| Compound | Space group | System | Theory | Remark | Substitutional energy [eV] |
|---|---|---|---|---|---|
| Cu3Au-type Pt₃Sn | - | Mo substitutional on Sn, site fraction 1/8 | LDA | doubtful: it includes the strain energy of another functional's geometry | 1.37 |
| AgCuIn2Te4 | I-42m | Zn substituting for Ag, 1 in 4 | PET-OMAD-S (machine-learned potential) | - | -0.28 |